First-principles data

At the PBE0-D3(BJ) level, the gas-phase reaction [Cu(OiPr)]2 → 2 Cu(OiPr) (remark: not checked against measurements) shows an enthalpy change of dissociation at 298 K of 219.0 kJ mol⁻¹ and a reaction entropy change at 298 K, 1 bar of 186 J/(mol K).

According to RPBE//PBE0-D3(BJ), the gas-phase reaction Sc2(N(CH3)2)6 → 2 Sc(N(CH3)2)3 (remark: not checked against measurements) has a ΔHd at 298 K (dissociation) of 130.6 kJ mol⁻¹.

According to ωB97M(2)//PBE0-D3(BJ), the gas-phase reaction [ZnH(OtBu)]2 → 2 ZnH(OtBu) (remark: not checked against measurements) has an enthalpy change of dissociation at 298 K of 171.5 kJ mol⁻¹.

According to r²SCAN-D4//PBE0-D3(BJ), the gas-phase reaction [La(vinyl)3]2 → 2 La(vinyl)3 (remark: not checked against measurements) has an enthalpy change of dissociation at 298 K of 184.0 kJ mol⁻¹.

According to ωB97M(2)//PBE0-D3(BJ), the gas-phase reaction [Ga(NH2)]2 → 2 Ga(NH2) (remark: not checked against measurements) has an enthalpy change of dissociation at 298 K of 81.1 kJ mol⁻¹.

At the ωB97M(2)//PBE0-D3(BJ) level, the gas-phase reaction [AgBr]2 → 2 AgBr (remark: not checked against measurements) shows an enthalpy change of dissociation at 298 K of 191.8 kJ mol⁻¹.

At the ωB97M-V//PBE0-D3(BJ) level, the gas-phase reaction Ru3(CO)12 → 3 Ru(CO)4 (remark: not checked against measurements) shows a ΔHd at 298 K (dissociation) of 371.0 kJ mol⁻¹.

According to ωB97M-V//PBE0-D3(BJ), the gas-phase reaction [Ag(NEt2)]2 → 2 Ag(NEt2) (remark: not checked against measurements) has an enthalpy change of dissociation at 298 K of 211.6 kJ mol⁻¹, a Gibbs free energy of reaction at 298 K and 1 bar of 150 kJ mol⁻¹, a Gibbs free energy of reaction at 500 K and 1 bar of 106 kJ mol⁻¹ and a Gibbs free energy of reaction at 700 K and 1 bar of 63 kJ mol⁻¹.